compound; case; functional; remark; reaction energy of the ligand's uptake [eV]
α-AlF3 (01-12) surface with one additional AlF3 unit on it; reaction Al(NH2)* + F* + NH3(g) → Al(NH2)2* + HF(g) at the added Al atom (originally bonded to 5 F), periodic surface cell, 1.92 nm² in area; ωB97M-V//r2SCAN+rVV10; not checked against measurements; 0.40
fluorinated monoclinic ZrO2(-111), with 18.0 F per nm²; "reaction ZrCl* + F* + HCl(g) → ZrCl2* + HF(g) at a top Zr atom (originally bonded to 6 F; already out on the surface, 6.4 Å from its lattice site), in a rebuilt form of the surface, 1.33 nm² cell"; HSE06-D3(BJ)//r2SCAN+rVV10; "not checked against measurements; the surface has many rebuilt forms, and lower ones may exist; the surface is metastable, as it has a lower form"; 0.17